Calculations on a gallium atom occupying a silicon lattice site in orthorhombic Fe5Si in Cmmm (1 out of 6) with PBEsol+DMFT yield a largest persistent d-electron local moment in the paramagnet of 1.988 μ_B and a max. d-shell μ_inst of 2.412 μ_B.